At the PBE level, Sc2InAlN4 (space group Cm) shows a hole mass (harmonic mean over directions) of 0.494 m_e, a shear modulus (Hill average) of 122.1 GPa and a Young's modulus (Hill average) of 302.4 GPa.
At the PBEsol level, HfSn3Se8 (space group I-42m) (-0.75% biaxial strain in the (001) plane) shows a volume of 24.8 Å³ per atom.
According to PBE, Cs3Rb3O2Br2 (space group Fmmm) (-1.5% (001) biaxial strain) has a hole mass (harmonic mean over directions) of 0.881 m_e, an energy relative to the unstrained cell of 2.219 meV/atom and a mean in-plane stress, positive in tension of -0.608 GPa.
According to GFN1-xTB (tight binding), FeCo2NiSi8 (space group P4/mmm) (under 4 GPa) has a volume of 13.7 Å³ per atom.